r2SCAN predicts that PbMgO3 in R3c has a density of 7.70 g/cm3, a ΔE vs. competing phases of -11 meV per atom and a crystal binding energy relative to isolated atoms of 4.40 eV per atom.
r2SCAN gives ReSi18(NH)9(NH2)N20 in P1 a density of 3.03 g/cm3 and a crystal binding energy relative to isolated atoms of 5.28 eV per atom.
r2SCAN predicts that Ga2TaO5 in Pnnm has a density of 6.34 g/cm3, a ΔE vs. competing phases of 149 meV per atom and a crystal binding energy relative to isolated atoms of 5.79 eV per atom.
optB86b-vdW predicts that Cr4Pd in I4/m has a density of 8.32 g/cm3, a ΔE vs. competing phases of 172 meV per atom and a density of states at the Fermi energy of 0.89 per eV per atom.
r2SCAN+U predicts that CoPd2ZrO6 in Cmmm has a density of 6.60 g/cm3 and a ΔE vs. competing phases of 106 meV per atom.
r2SCAN+U gives LiSr8Ti4Os3O24 in Pm-3m a density of 6.37 g/cm3 and a density of states at the Fermi energy of 0.053 per eV per atom.
r2SCAN gives Sc2Ge in Pmma a density of 4.32 g/cm3, a ΔE vs. competing phases of 39 meV per atom, a crystal binding energy relative to isolated atoms of 4.76 eV per atom and a density of states at the Fermi energy of 0.57 per eV per atom.
r2SCAN+U+rVV10 gives AuCrO2 in R-3m a density of 9.79 g/cm3.
r2SCAN+rVV10 predicts that Fe3Ni3Sb4 in C2/m has a density of 8.36 g/cm3, a ΔE vs. competing phases of 16 meV per atom and a density of states at the Fermi energy of 0.51 per eV per atom.
r2SCAN predicts that D022 TaPt3 in I4/mmm has a density of 20.41 g/cm3, a ΔE vs. competing phases of 12 meV per atom, a crystal binding energy relative to isolated atoms of 7.01 eV per atom and a density of states at the Fermi energy of 0.35 per eV per atom.
r2SCAN+rVV10 gives AuSbF2 in I4/mcm a density of 6.71 g/cm3, a ΔE vs. competing phases of 312 meV per atom and a crystal binding energy relative to isolated atoms of 3.46 eV per atom.
r2SCAN predicts that BaTi2PdAs4 in Pbcm has a density of 6.32 g/cm3, a ΔE vs. competing phases of 67 meV per atom, a crystal binding energy relative to isolated atoms of 4.30 eV per atom and a density of states at the Fermi energy of 0.39 per eV per atom.
r2SCAN gives Ba2MoSnAs4 in P21/m a density of 5.33 g/cm3, a ΔE vs. competing phases of 156 meV per atom and a crystal binding energy relative to isolated atoms of 3.73 eV per atom.
r2SCAN gives BiMoO4 in C2/c a density of 7.56 g/cm3, a ΔE vs. competing phases of 52 meV per atom, a crystal binding energy relative to isolated atoms of 5.00 eV per atom and a density of states at the Fermi energy of 0.24 per eV per atom.
r2SCAN gives RbTlO2 in I-42d a density of 6.66 g/cm3, a ΔE vs. competing phases of 40 meV per atom and a crystal binding energy relative to isolated atoms of 3.21 eV per atom.
r2SCAN+rVV10 gives NbO(SeO3)F in P21/c a density of 4.29 g/cm3, a ΔE vs. competing phases of 4 meV per atom and a crystal binding energy relative to isolated atoms of 5.20 eV per atom.